DFT results

Calculations on AgPb3 (Fm-3m) with GGA-PBE (remark: doubtful: the cell and its end members may not have kept one structure) yield a mixing enthalpy (reference states: Pb and Ag, both in space group Im-3m) of 108.3 meV atom⁻¹.